Computed values

## Ti3SiO8 in C2/m, #12, -1% biaxial strain in the (001) plane
PET-OMat-S+D3(BJ) (machine-learned potential) results
energy relative to the unstrained structure: 2.292 meV atom⁻¹
direction-averaged in-plane stress σ_ip (positive for tension): -3.858 GPa

## CoAgSi2 in Pmc2_1, #26, -3% biaxial strain in the (100) plane, other dimensions held
MACE-MPA-0 (machine-learned potential) results
remark: doubtful: it relaxed to a cell whose proportions differ from the given one's by over 8%
energy relative to the unstrained structure: 26.15 meV atom⁻¹
direction-averaged in-plane stress σ_ip (positive for tension): -11.17 GPa